First-principles data

compound & symmetry & case & method & remark & result \\
\hline
ZnMgAuNi & P4/mmm, no. 123 & 2/2 SL & PBE & doubtful & c-axis length 14.39 Å \\
WTaN$_{2}$ & P3m1, no. 156 & - & LDA & doubtful & c-axis length 6.130 Å; nearest-neighbor distance averaged over all atoms 1.957 Å \\